Computed values

We ran DFT-r2SCAN on alpha-tungsten monoboride (uniaxial strain ∥ [110]: -2%) (remark: doubtful: the average over energy may be far from the value at the Fermi level itself, and can even change the other way) and found that its density of states within about 0.2 eV of the Fermi level is 0.285 states/eV per atom.